DFT results

Compound, System, Functional, Remark, Reaction entropy at 298 K and 1 bar [J/(mol K)], Zero-point contribution to the reaction enthalpy [kJ/mol]
gas-phase ligand exchange between MoOF4 and Si2H6 to form MoH(O)F3 and SiH3SiH2F, -, ωB97X-D3(BJ), -, 31.7, 2.0
gas-phase protolysis Si(CH3)3(N(CH3)2) + HCl → SiCl(CH3)2(N(CH3)2) + CH4, -, ωB97X-D3(BJ), -, -8.6, 9.3
gas-phase ligand exchange between In(CH3)3 and BCl3 to form In(CH3)2Cl and BCl2CH3, -, ωB97X-D3(BJ), -, 2.5, 5.7
gas-phase silylation Pt(CH3)2(cod) + SiH4 → Pt(SiH3)(CH3)(cod) + CH4, "cod: 1,5-cyclooctadiene", ωB97X-D3(BJ), -, 9.5, 4.5
gas-phase reaction MoH2Cp2 + Si(OH)(NH2)3 → MoH(OSi(NH2)3)Cp2 + H2, second reactant: a molecular model of a silanol on nitride; surface modeled: silicon nitride, ωB97X-D3(BJ), -, -66.7, -16.7
gas-phase proton-transfer reaction WO2Cl2 + HI → WO2ClI + HCl, -, ωB97X-D3(BJ), -, 4.1, 2.0
bimolecular gas-phase addition step NH3 + RuO4 → RuO3(NH2)(OH), -, ωB97X-D3(BJ), "a species has a lower, rearranged form", -124.4, 7.9
gas-phase reaction MoO2Br2 + cyclo[NHSiH2NHSiH2] → MoO(cyclo[NSiH2NHSiH2])(OH)Br2, second reactant: a molecular model of a silazane ring of two Si; surface modeled: silicon nitride, ωB97X-D3(BJ), a structure keeps a stray imaginary mode, -163.8, 4.1
gas-phase ligand exchange between MoO2Br2 and Al(CH3)2Cl to form MoO2BrCl and Al(CH3)2Br, -, ωB97X-D3(BJ), -, 6.1, 0.3
gas-phase reaction Si(CH3)3(OCH3) + Si(NH2)4 → Si(CH3)3(NH2) + Si(NH2)3(OCH3), second reactant: a molecular model of an amino group; surface modeled: silicon nitride, ωB97X-D3(BJ), -, 28.7, -2.9
the gas-phase reaction WCl5 + cyclo[NHSiH2NHSiH2] → W(cyclo[NSiH2NHSiH2])Cl4 + HCl, second reactant: a molecular model of a silazane ring of two Si; surface modeled: silicon nitride, ωB97X-D3(BJ), a structure keeps a stray imaginary mode, -22.2, -9.3
the gas-phase oxidative addition Ru(chd)(CO)2 + SiH4 → RuH(SiH3)(chd)(CO)2, "chd: 1,3-cyclohexadiene", ωB97X-D3(BJ), the bond is only partly broken in the product, -153.7, 8.9
the gas-phase ligand exchange Ir(hfac)(CO)2 + AlH3 → IrH(CO)2 + AlH2(hfac), hfac: hexafluoroacetylacetonate, ωB97X-D3(BJ), -, 40.2, 6.3
gas-phase reaction CH3CH2OH + Si(OCH3)(OSiH3)3 → Si(OH)(OSiH3)3 + CH3CH2OCH3, second reactant: a molecular model of a methoxy group; surface modeled: silica, ωB97X-D3(BJ), -, -2.4, -0.8
gas-phase ligand exchange TiCpCl3 + Al(CH3)3 → Ti(CH3)CpCl2 + Al(CH3)2Cl, -, ωB97X-D3(BJ), -, -11.5, 2.0
gas-phase ligand exchange Al(CH3CH(CH3)O)(CH3)2 + AlCl3 → Al(CH3CH(CH3)O)(CH3)Cl + Al(CH3)Cl2, -, ωB97X-D3(BJ), -, -5.4, 2.1
gas-phase proton-transfer reaction WCl5 + HCOOH → W(HCOO)Cl4 + HCl, -, ωB97X-D3(BJ), -, -31.3, -9.7
gas-phase reaction WF6 + Si(NH2)4 → W(NH2)F5 + SiF(NH2)3, second reactant: a molecular model of an amino group; surface modeled: silicon nitride, ωB97X-D3(BJ), -, 36.6, -0.9
gas-phase CH3CH2I activation by CuCl through oxidative addition to yield Cu(C2H5)ClI, -, ωB97X-D3(BJ), "a species has a lower, rearranged form; a species is a high-lying triplet, not what would really form", -100.7, -7.8
the gas-phase addition OsO4 + H2O → OsO3(OH)2, -, ωB97X-D3(BJ), -, -134.3, 12.0
the gas-phase ligand exchange AlH(CH3)2 + SiH2I2 → Al(CH3)2I + SiH3I, -, ωB97X-D3(BJ), -, -3.6, 4.0
the gas-phase ligand exchange B(CH3)3 + BH3 → BH(CH3)2 + BH2CH3, -, ωB97X-D3(BJ), -, 29.5, 3.3
gas-phase reaction Si(CH3)3(NHSi(CH3)3) + SiH(OSiH3)3 → Si(CH3)3(Si(OSiH3)3) + Si(CH3)3(NH2), second reactant: a molecular model of a hydride; surface modeled: silica, ωB97X-D3(BJ), -, 18.1, 2.0
gas-phase silylation reaction Al(CH3)3 + SiH4 → Al(SiH3)(CH3)2 + CH4, -, ωB97X-D3(BJ), -, 13.9, 6.6